Computed values

With r²SCAN with a full core hole, we obtain for an O atom (neighbours Ga at 1.84 Å (which has 4 O), Zn at 1.91 Å (4 O), Zn at 2.24 Å (4 O), In at 2.27 Å (5 O)) in amorphous InGaZnO4 (quenched, defect-free, sample ID 2, 1 eV broadening applied, energy calibrant: measured ZnO peak) (remark: such values missed their lab check; a learned potential made the glass) an E_onset (O K-edge, σ = 0.25 Mb) of 532.33 eV, a center of mass of the O K-edge XAS spectrum between 528 and 548 eV of 538.43 eV, an energy position of peak 1 of 4 in the O K-edge X-ray absorption near-edge structure of 534.3 eV, an energy of the 2nd of 4 maxima in the oxygen K-edge X-ray absorption spectrum of 536.2 eV, an energy of the 3rd of 4 peaks in the O K-edge XAS spectrum of 538.5 eV and an E_peak (O K-edge XAS, peak 4 of 4) of 544.4 eV.